DFT results

Crystal; Space group; Theory; Result
Rh4Ir3Zn intermetallic; C2/m; r²SCAN; "CIE L* 90; a* 0.00; b* (CIELAB color) 3; C* value in CIELAB color space 3"
Ba8Pd2In intermetallic; C2/m; r²SCAN; "electron occupation of the 5p subshell per indium atom 3.4; mean energy of the filled indium 5p states measured from the Fermi level -0.79 eV"
ScZr2Rh3 intermetallic; P4/mmm; r²SCAN; ΔH_f -0.89 eV/atom
zinc nickel iron fluoride (ZnNiFeF6); P42nm; r²SCAN+U; K_0 118 GPa
gadolinium magnesium rhodium oxide (Gd2MgRhO6); P21/c; r²SCAN; computed energy band gap 0.00 eV
MnNi7Sb2As2; I4/mmm; r²SCAN; ΔH_f -0.18 eV/atom
cesium tantalum fluoride (Cs3TaF8); P63mc; r²SCAN; electronic band gap at the r2SCAN level without SOC 4.72 eV
CaAs2P; P-1; r²SCAN; "stiffness matrix element C44 37.3 GPa; stiffness matrix element C55 23.8 GPa; stiffness matrix element C66 30.4 GPa; stiffness matrix element C14 13.2 GPa; stiffness matrix element C15 -13.5 GPa; stiffness matrix element C16 4.9 GPa"
LaPdBN; P4/nmm; r²SCAN; computed energy band gap 0.00 eV
La4Cu2Ag5 intermetallic; P2/m; r²SCAN; computed energy band gap 0.00 eV
KSr(NH2)3; P21/c; r²SCAN; "mean atoms-in-molecules (AIM) charge on K 0.83 e; mean atoms-in-molecules (AIM) charge on Sr 1.59 e; mean atoms-in-molecules (AIM) charge on N -1.39 e; mean atoms-in-molecules (AIM) charge on H 0.29 e"
bismuth iron tantalum oxide (BiFeTaO6); P42nm; r²SCAN+U; mean atomic volume 12.4 Å3/atom